- tetragonal intermetallic Y2Rh3IrGa4 in P-4m2: r2SCAN meta-GGA real part of the dielectric constant at a wavelength of 633 nm -3.1, imaginary part of the dielectric function at 633 nm 16
- orthorhombic lanthanum gallium arsenide La2GaAs in Cmcm: r²SCAN+rVV10 real part of the dielectric constant at a wavelength of 633 nm 8.3, imaginary part of the dielectric function at 633 nm 12
- monoclinic intermetallic TiPd8Al2 in C2/m: r2SCAN meta-GGA real part of the dielectric constant at a wavelength of 633 nm -5.7, imaginary part of the dielectric function at 633 nm 34
- cubic thallium copper sulfide TlCu3S3 in Pm-3n: r2SCAN meta-GGA real part of the dielectric constant at a wavelength of 633 nm 2.7, imaginary part of the dielectric function at 633 nm 1.5
- tetragonal intermetallic ScTiGa in P4/nmm: r2SCAN meta-GGA real part of the dielectric constant at a wavelength of 633 nm -3.8, imaginary part of the dielectric function at 633 nm 14
- hexagonal magnesium iridium aluminum silicide Mg3IrAl3Si2 in P-62m: r2SCAN meta-GGA real part of the dielectric constant at a wavelength of 633 nm 9.1, imaginary part of the dielectric function at 633 nm 21
- Y2Ni2Ga in C2/c: r2SCAN meta-GGA real part of the dielectric constant at a wavelength of 633 nm -3.8, imaginary part of the dielectric function at 633 nm 18
- tetragonal manganese cobalt nickel nitride MnCo2NiN in P4/mmm: r2SCAN meta-GGA real part of the dielectric constant at a wavelength of 633 nm 6.4, imaginary part of the dielectric function at 633 nm 22
- La3In4Ge in I4/mcm: r2SCAN meta-GGA real part of the dielectric constant at a wavelength of 633 nm 0.24, imaginary part of the dielectric function at 633 nm 16
- monoclinic scandium zirconium antimonide Sc5ZrSb6 in C2/m: r²SCAN+rVV10 real part of the dielectric constant at a wavelength of 633 nm 8.7, imaginary part of the dielectric function at 633 nm 16
- triclinic intermetallic Rh2PdAl8 in P-1: r2SCAN meta-GGA real part of the dielectric constant at a wavelength of 633 nm -1.7, imaginary part of the dielectric function at 633 nm 16
- monoclinic intermetallic WIr2Pt4 in C2/m: r2SCAN meta-GGA real part of the dielectric constant at a wavelength of 633 nm -7.6, imaginary part of the dielectric function at 633 nm 38
- tetragonal intermetallic Pd2CuIn in P4/mmm: r2SCAN meta-GGA real part of the dielectric constant at a wavelength of 633 nm -7.7, imaginary part of the dielectric function at 633 nm 16
- orthorhombic NaCuZrTeSe2 in Cmcm: r2SCAN meta-GGA real part of the dielectric constant at a wavelength of 633 nm 8.5, imaginary part of the dielectric function at 633 nm 9.6
- La3IrPt2Ga3 in P-62m: r2SCAN meta-GGA real part of the dielectric constant at a wavelength of 633 nm 0.68, imaginary part of the dielectric function at 633 nm 14
- monoclinic intermetallic Y3Pd4Ga2 in C2/m: r2SCAN meta-GGA real part of the dielectric constant at a wavelength of 633 nm -7.9, imaginary part of the dielectric function at 633 nm 13